{"compound": "wurtzite ZnO with Ge on 2.08% of the cation sites and compensating vacancies on 2.08% of the cation sites", "system": "stress-free, one quasi-random Zn46GeO48 cell", "method": "HSE06", "remark": "this method missed its lab check", "calculated bandgap energy (counting any defect levels) [eV]": 2.36}
{"compound": "tetragonal P42/nmc Hf0.25Zr0.75O2 with Gd substituting 6.25% of the cation sites and charge-compensating vacancies on 1.56% of the O sites", "system": "stress-free, one quasi-random Zr23Hf7Gd2O63 cell", "method": "LDA", "remark": "not checked against measurements; 4f levels left out", "calculated bandgap energy (counting any defect levels) [eV]": 3.99}
{"compound": "Al0.75Sc0.25N:Ca,O (rock salt, Ca cation fraction 2.08%, O anion fraction 2.08%)", "system": "stress-free, one quasi-random Al35Sc12CaN47O cell", "method": "HSE06 on r²SCAN+rVV10 geometries", "remark": "this method missed its lab check", "calculated bandgap energy (counting any defect levels) [eV]": 2.96}
{"compound": "calcium and tantalum co-doped tetragonal-phase Hf0.5Zr0.5O2 (P42/nmc), at 6.25% and 12.5% of cation sites, respectively", "system": "stress-free, one quasi-random Hf13Zr13Ta4Ca2O64 cell", "method": "r2SCAN", "remark": "not checked against measurements; the tetragonal cell is distorted, and is tetragonal only on average", "calculated bandgap energy (counting any defect levels) [eV]": 4.38}
{"compound": "aluminum-doped HfO2, antipolar orthorhombic phase (Pbca), 12.5% of cation sites doped, 3.12% of oxygen sites vacant as compensation", "system": "clamped to the polar phase's (001) plane at 0% biaxial strain, in its own lowest orientation, one quasi-random Hf28Al4O62 cell", "method": "HSE06 on r²SCAN+rVV10 geometries", "remark": "not checked against measurements", "calculated bandgap energy (counting any defect levels) [eV]": 5.54}
{"compound": "perovskite-phase CaTiO3 with 1 bismuth and 1 lithium co-substituted for calcium in every 8 formula units", "system": "lowest arrangement found, stress-free, space group Pm", "method": "DD-PBE0 on r²SCAN+rVV10 geometries", "remark": "not checked against measurements", "calculated bandgap energy [eV]": 3.48}
{"compound": "zinc blende AlN co-doped with 12.5% Sr and 12.5% Si on the cation sites", "system": "stress-free, one quasi-random Al36Sr6Si6N48 cell", "method": "r²SCAN+rVV10", "remark": "the same calculation in HSE06 missed its lab check", "calculated bandgap energy (counting any defect levels) [eV]": 2.47}
{"compound": "tetragonal (P42/nmc) ZrO2 with Al on 3.12% of the cation sites and H on 1.56% of the anion sites", "system": "stress-free, one quasi-random Zr31AlO63H cell", "method": "HSE06", "remark": "not checked against measurements", "calculated bandgap energy (counting any defect levels) [eV]": 5.65}
{"compound": "Al0.75Sc0.25N:Be,O (rock salt, Be cation fraction 8.33%, O anion fraction 8.33%)", "system": "stress-free, one quasi-random Al32Sc12Be4N44O4 cell", "method": "HSE06 on r²SCAN+rVV10 geometries", "remark": "this method missed its lab check", "calculated bandgap energy (counting any defect levels) [eV]": 3.14}
{"compound": "polar o-Hf0.5Zr0.5O2 co-doped with cation-site Ta (12.5%) and anion-site N (6.25%)", "system": "stress-free, one quasi-random Hf14Zr14Ta4O60N4 cell", "method": "HSE06 on r²SCAN+rVV10 geometries", "remark": "not checked against measurements", "calculated bandgap energy (counting any defect levels) [eV]": 4.44}
{"compound": "rock salt AlN with Be on 25% of the cation sites and Ge on 25% of the cation sites", "system": "stress-free, one quasi-random Al24Be12Ge12N48 cell", "method": "HSE06 on r²SCAN+rVV10 geometries", "remark": "this method missed its lab check", "calculated bandgap energy (counting any defect levels) [eV]": 3.31}
{"compound": "antipolar Pbca phase of ZrO2 with uncompensated oxygen vacancies at 1.56% of the oxygen sites", "system": "clamped to the polar phase's (001) plane at +2% biaxial strain, in its own lowest orientation, Zr32O63 cell", "method": "r²SCAN+rVV10", "remark": "not checked against measurements", "calculated bandgap energy (counting any defect levels) [eV]": 1.55}
{"compound": "Ca5Sn4O13", "space_group": "Cmc21", "method": "PBEsol", "remark": "this method missed its lab check", "calculated bandgap energy [eV]": 2.64}
{"compound": "polar orthorhombic HfO2 (space group 29) with cation-site Gd at 6.25% and compensating O vacancies on 1.56% of the O sublattice", "system": "clamped to the polar phase's (111) plane at 0% biaxial strain, in its own lowest orientation, one quasi-random Hf30Gd2O63 cell", "method": "r2SCAN", "remark": "not checked against measurements; 4f levels left out", "calculated bandgap energy (counting any defect levels) [eV]": 3.88}
{"compound": "cation-codoped polar orthorhombic HfO2 containing Ba (3.12% of cation sites) and Mo (3.12% of cation sites)", "system": "stress-free, one quasi-random Hf30BaMoO64 cell, uniform polarization reversal through the tetragonal structure", "method": "HSE06 on r²SCAN+rVV10 geometries", "calculated bandgap energy (at the transition state) [eV]": 3.40}
{"compound": "halite-structured AlN with a cation-site Mg occupancy of 6.25% and compensating nitrogen vacancies making up 2.08% of the N sublattice", "system": "stress-free, one quasi-random Al45Mg3N47 cell", "method": "HSE06 on r²SCAN+rVV10 geometries", "remark": "this method missed its lab check", "calculated bandgap energy (counting any defect levels) [eV]": 1.96}